RbTiSeS2 (space group No. 2) | r²SCAN+rVV10 | electron DOS effective mass 3.9 m_e | effective DOS N_c (T = 300 K) 2e+20 cm⁻³ | spacing of the two lowest CBs 0.14 eV | hole effective mass 1.2 m_e | m_h* (DOS) 3.2 m_e | 300 K effective density of valence-band states N_V 1.4e+20 cm⁻³
HoSeF (space group No. 62) | r²SCAN | electron DOS effective mass 4.4 m_e | effective DOS N_c (T = 300 K) 2.3e+20 cm⁻³ | spacing of the two lowest CBs 0.00 eV | hole effective mass 0.80 m_e | m_h* (DOS) 1.1 m_e | 300 K effective density of valence-band states N_V 2.8e+19 cm⁻³
CsBiGeI6 (space group P312) | r²SCAN+rVV10 | electron DOS effective mass 1.6 m_e | effective DOS N_c (T = 300 K) 5.1e+19 cm⁻³ | spacing of the two lowest CBs 0.08 eV | hole effective mass 18 m_e | m_h* (DOS) 19 m_e | 300 K effective density of valence-band states N_V 2.1e+21 cm⁻³
LiCdPSe4 (space group No. 82) | r²SCAN+rVV10 | electron DOS effective mass 1.1 m_e | effective DOS N_c (T = 300 K) 3.1e+19 cm⁻³ | spacing of the two lowest CBs 1.39 eV | hole effective mass 0.92 m_e | m_h* (DOS) 1.4 m_e | 300 K effective density of valence-band states N_V 4e+19 cm⁻³
Na2Mg(SeO4)2·2H2O (space group No. 2) | r²SCAN | electron DOS effective mass 0.55 m_e | effective DOS N_c (T = 300 K) 1e+19 cm⁻³ | spacing of the two lowest CBs 1.23 eV | hole effective mass 6.9 m_e | m_h* (DOS) 7.2 m_e | 300 K effective density of valence-band states N_V 4.9e+20 cm⁻³
C2O2Cl2 (space group No. 61) | r²SCAN+rVV10 | electron DOS effective mass 4.5 m_e | effective DOS N_c (T = 300 K) 2.4e+20 cm⁻³ | spacing of the two lowest CBs 0.00 eV | hole effective mass 9.8 m_e | m_h* (DOS) 10 m_e | 300 K effective density of valence-band states N_V 8.5e+20 cm⁻³
C12H12ClNO3 (space group P-1) | r²SCAN+rVV10 | electron DOS effective mass 4.7 m_e | effective DOS N_c (T = 300 K) 2.5e+20 cm⁻³ | spacing of the two lowest CBs 0.36 eV | hole effective mass 3.7 m_e | m_h* (DOS) 7.5 m_e | 300 K effective density of valence-band states N_V 5.2e+20 cm⁻³
Gd2O2(SO4) (space group No. 15) | r²SCAN | electron DOS effective mass 35 m_e | effective DOS N_c (T = 300 K) 5.2e+21 cm⁻³ | energy offset of the next same-spin conduction band 0.00 eV | hole effective mass 2.9 m_e | m_h* (DOS) 13 m_e | 300 K effective density of valence-band states N_V 1.2e+21 cm⁻³
KScVCl6 (space group No. 163) | r²SCAN+U+rVV10 | electron DOS effective mass 20 m_e | effective DOS N_c (T = 300 K) 2.2e+21 cm⁻³ | energy offset of the next same-spin conduction band 0.00 eV | exchange splitting between the conduction band minima of the two spin channels 0.00 eV | m_h* (DOS) 22 m_e | 300 K effective density of valence-band states N_V 2.6e+21 cm⁻³
KMn(SO4)2 (space group No. 2) | r²SCAN+U | electron DOS effective mass 8.3 m_e | effective DOS N_c (T = 300 K) 6e+20 cm⁻³ | energy offset of the next same-spin conduction band 4.75 eV | exchange splitting between the conduction band minima of the two spin channels 2.15 eV | hole effective mass 2.8 m_e | m_h* (DOS) 3.1 m_e
CsK(BF4)2 (space group R-3m) | r²SCAN | electron DOS effective mass 0.57 m_e | effective DOS N_c (T = 300 K) 1.1e+19 cm⁻³ | spacing of the two lowest CBs 1.73 eV | hole effective mass 35 m_e | m_h* (DOS) 33 m_e | 300 K effective density of valence-band states N_V 4.7e+21 cm⁻³
KSc(SeO3)2 (space group No. 62) | r²SCAN | electron DOS effective mass 6.0 m_e | effective DOS N_c (T = 300 K) 3.6e+20 cm⁻³ | spacing of the two lowest CBs 0.00 eV | hole effective mass 2.1 m_e | m_h* (DOS) 2.5 m_e | 300 K effective density of valence-band states N_V 9.9e+19 cm⁻³